{"compound": "cubic AlIn3As4", "space_group": "No. 215", "method": "Boltzmann equation in r2SCAN+rVV10", "relative coherence contribution to the lattice thermal conductivity at 300 K (BTE, r2SCAN) [%]": 0.85, "lattice thermal conductivity anisotropy ratio κ_max/κ_min at 300 K (BTE, r2SCAN)": 1.00, "r2SCAN BTE phonon thermal conductivity κ_ph in the direction of poorest heat conduction at 300 K [W/m·K]": 17.35, "mean fractional phonon linewidth at T = 300 K from r²SCAN Boltzmann transport calculations [%]": 0.63, "direction-averaged lattice thermal conductivity κ_L at 300 K from dispersion-corrected r2SCAN [W/m·K]": 17.4}